DFT results

Within phonons alone in r2SCAN, at 300 K, YSi3 (space group I4/mmm) is found to have an electron mean free path λ (300 K) of 5.1 nm and a phonon-limited electrical resistivity at 300 K of 39.63 μΩ·cm. Within BSE on r2SCAN, Bi2Si3O9 (space group P6_3/m) is found to have an oxygen K-edge XANES linear dichroic signal of 0.844 Mb and a BSE depth of the lowest-energy O K-edge XAS peak below the CBM of 0.4 eV.